Simulation summary

cubic SrPdSi(2 1 0) surface (space group P2₁3) / r2SCAN / γ_surf: 1.09 J m-2
tetragonal Ti₁₀Mn₇C₂ (space group I4/mmm) / r2SCAN / calculated E_gap: 0.00 eV
rhombohedral InThMo₂N₅ (space group R3) / r²SCAN+rVV10 / calculated E_gap: 0.00 eV
AlMo3O6 (space group P321) / r2SCAN / mean atomic volume: 10.0 A^3/atom
Y3HfPt4PbBi3 (space group P-43m) / r2SCAN / mean atomic volume: 24.4 A^3/atom
wurtzite LiBr (space group P6₃mc) / r²SCAN+rVV10 / net magnetic moment μ: 0.00 μB/atom
trigonal HfTiSe₃ (space group P3m1) / r²SCAN+rVV10 / mean atomic volume: 22.1 A^3/atom
trigonal MoMn₃C₂ (space group P-3m1) / r2SCAN / mean atomic volume: 11.3 A^3/atom
tetragonal Na₃Cd₄VS₈ (space group P-4) / r2SCAN / calculated density: 3.34 g/cm^3 / decomposition energy (negative if stable): 85 meV per atom / cohesive energy Ec: 3.18 eV per atom
Rb3Ba7Ni5Ir5O30 (space group R3m) / r2SCAN / B0: 97 GPa
monoclinic Na₃Mn₃Si₂O₁₀ (space group Pm) / r²SCAN+U / ΔEf: -2.29 eV per atom
tetragonal CaCuSnS₂ (space group P4/nmm) / r2SCAN / calculated density: 4.45 g/cm^3 / cohesive energy Ec: 4.00 eV per atom / electronic density of states at the Fermi level N(EF): 0.212 per eV per atom
hexagonal Ta₂MnC (space group P6₃/mmc), double counting: fixed, bands: r2scan, kelvin: 600 / r²SCAN+DMFT at 600 K with a fixed double counting, paramagnetic / paramagnetic DMFT band gap: 0.0 eV / DMFT persistent local moment: 3.08 Bohr magnetons / instantaneous local moment (DFT+DMFT): 3.39 Bohr magnetons
tetragonal Nd₂V₃O₁₀ (space group I4/mmm) / r2SCAN / mean atomic volume: 11.9 A^3/atom
monoclinic FeZrO₄ (space group P2/c) / r²SCAN+U / calculated minimum direct band gap: 0.87 eV
orthorhombic Ta₂VO₇ (space group Cmmm) / r²SCAN+U+rVV10 (remark: the magnetic order is undecided) / largest atomic magnetic moment: 0.81 Bohr magnetons / magnetisation μ0M: 0.00 T / energy of the lowest non-ferromagnetic order relative to the ferromagnetic state: 0.0 meV per magnetic atom